DFT results

According to HSE, WBaNF5 (P2_1) has an optical dielectric constant of 2.47, a lowest optical phonon frequency at Γ of 37 cm⁻¹ and a maximum phonon frequency ω_max at Γ (with NAC) of 1114 cm⁻¹.

At the strained cells' levels (r2SCAN, without spin-orbit coupling) level, HfCuTlTe3 (Pnma) shows a CBM deformation potential E_def of 1.0 eV.

According to r2SCAN+U, Al3VO6 (R3) (temperature: 300, grain: 20) has a four-phonon contribution to the total scattering rate of heat-carrying phonons at 300 K (BTE, r2SCAN+U) of 2.4 % and a MFP above which phonons contribute half of κL at 300 K from the Boltzmann transport equation with r²SCAN+U of 41.5 nm.

At the r2SCAN with the gap of HSE06, with independent particles level, Ag7Y2O2Br7Cl2 (P4/nmm) shows a 193 nm k value of the film of 1.32 and an index of refraction of the film at 193 nm of 1.94.

According to r2SCAN+rVV10, AlSi2Se6 (I-42d) (wavelength: 555, thickness: 200) has a lowest of the three principal plasma energies of 1.02 eV, an ωp,mid/ωp,max (principal values) of 1, an optical reflectivity at a wavelength of 555 nm of 17 %, a plasmonic quality factor −ε1/ε2 at 555 nm of 0.00, a lightness L* of 48 and a redness (a*) of 0.00.

According to r2SCAN+U, NiMgO2 (Fd-3m) has a G-modulus of 121 GPa and an E of 300 GPa.

According to r2SCAN+U with independent particles and HSE06's gap, NbTiO4 (I4_1md) (gap: HSE06, wavelength: 589, thickness: 500) has an abs. coeff. (589 nm) of 3.01 per μm, a maximum theoretical power conversion efficiency (PCE) of a solar absorber layer 500 nm thick of 23.2 % and an IPA optical dielectric constant of 6.05.

According to Boltzmann equation in r2SCAN, VCuLi2S4 (Pma2) has a coherence fraction κC/(κP + κC) at 300 K from r2SCAN BTE calculations of 4.97 %, a κL,max/κL,min (r2SCAN, 300 K) of 1.6, a minimum over directions of the r2SCAN lattice thermal conductivity (LTC) at 300 K of 1.76 W m⁻¹ K⁻¹, a r2SCAN average phonon linewidth-to-frequency ratio at 300 K of 2.9 % and a lattice thermal conductivity (κxx + κyy + κzz)/3 at 300 K (r2SCAN, BTE) of 2.29 W m⁻¹ K⁻¹.

According to r2SCAN+rVV10, the (0001) surface plane of AgLa3 (R-3c) has an E_vac − EF of 3.10 eV.

According to r2SCAN+U, CuKO2 (Pmmm) has an energy relative to competing phases of 29 meV atom⁻¹.

According to r2SCAN+U, ilmenite-type NiMnO3 (R-3) has a maximum on-site magnetic moment of 2.57 μ_B, a Js of 0.25 T and a min(E_non-FM) − EFM of -62.1 meV per magnetic atom. In the lab, it shows an ordered moment of 2.2 μB (for Mn, neutron diffraction) and a saturation magnetisation of 0.126 T (ilmenite, 298 K).

At the HSE level, GaLi2GeO3N (Pmn2_1) shows a volume of 10.8 Å³ per atom.

At the r2SCAN+U level, NiAg2TeO6 (R3) shows a volume of 12.3 Å³ per atom.

At the HSE level, PdBaP (P2_1/c) shows a calculated smallest direct gap of 0.82 eV and a calculated band gap with SOC of 0.50 eV.

At the r2SCANh level, CdAu2Cs2P2 (C2/m) (remark: without LO-TO splitting) shows a highest optical phonon frequency at Γ of 353 cm⁻¹.

According to r²SCAN, ordered ScSe0.5S0.5 (R3m) has a bulk modulus B0 of 97 GPa.

At the PBE0 level, ZrSiO4 (I4_1/amd) shows a calculated smallest direct gap of 7.56 eV, a calculated band gap with SOC of 7.27 eV, a ρ of 4.66 g/cm^3 and an energy relative to competing phases of -22 meV atom⁻¹. Experimentally, it has a band gap of 6.5 eV (body-centred tetragonal, approximate experimental value) and a density of 4.56 g/cm³ (tetragonal, 293 K).

At the r²SCAN level, AlNbO3 (P-1) shows a volume of 10.8 Å³ per atom.

According to r²SCAN, GaCo4MnVSi (I4_1md) has a magnetic moment of 0.88 μB per atom.

According to r2SCAN+rVV10, the (111) surface of CsKAs (P4/mbm) (remark: perhaps lowered by a distortion) has an E_surf of 0.30 J/m^2.

At the r2SCAN+rVV10 level, the (110) surface plane of BN (F-43m) shows a valence band maximum below the vacuum level of 6.95 eV.

At the DD-r2SCANH with spin-orbit coupling level, WO3 (R3c) shows a calculated Eg of 3.89 eV. As measured, WO3 (monoclinic) has a band gap of 2.6 eV (approximate value).

At the r²SCAN level, Cs4RbSiBiAs2 (P2_1/m) shows a calculated smallest direct gap of 0.72 eV.

At the r2SCAN+U level, V2MnSr3O8 (P2_1) shows a magnetic moment of 0.00 μB per atom.

At the r2SCAN+rVV10 level, WYB4 (Pbam) shows a formation energy of -0.65 eV/atom.

According to r2SCAN+rVV10, Cs2SiTe3 (C2/m) has a bulk modulus B0 of 12 GPa.

At the r²SCAN level, NbGeAs (P4/nmm) shows a magnetic moment of 0.00 μB per atom.

According to r²SCAN, CdHg4Sr3O8 (R-3m) has a magnetic moment of 0.00 μB per atom.

According to HSE, W6BaBr11Cl3 (R3) has a calculated Eg of 4.01 eV.

At the GGA-PBEsol level, Ta7Ti3 (P2/m) shows a volume of 17.4 Å³ per atom.

According to GGA-PBEsol, the (10-14) surface plane of TaZrC2 (R-3m) has an E_surf of 1.78 J/m^2.

At the r²SCAN level, the (10-2) surface plane of VTiZn3N5 (P2_1) (remark: may be polar) shows an E_surf of 1.58 J/m^2.